DFT results

At the hybrid DFT (HSE06) level, S at the O position neighboring Zr at the Hf position in baddeleyite-type hafnium oxide (charge -1, spin 1/2, on the O site with 3 Hf at a mean 2.08 Å, about C1 symmetry, nucleus: Hf with 7 O at 2.05 to 2.25 Å, 3.49 Å from the atom with the most spin) (remark: hardly checked against measurements for such a metal; the isotropic part lacks core polarization) shows a hafnium-177 hyperfine interaction tensor eigenvalue closest to zero of 6.57 MHz, a hafnium-177 hyperfine interaction tensor eigenvalue with the middle absolute value of 7.18 MHz and a hafnium-177 hyperfine interaction tensor eigenvalue farthest from zero of 7.66 MHz.